Calculated properties

InGaZnO<sub>4</sub> in a low-density amorphous state at 5.24 g/cm³, O atom (bonded to 1 In, 1 Ga and 1 Zn at 1.81 to 2.20 Å), pristine, quenched model 1; r²SCAN (remark: such values missed their lab check; a learned potential made the glass); ¹⁷O quadrupole coupling constant (C_Q): 3.36 MHz; quadrupole asymmetry parameter η: 0.68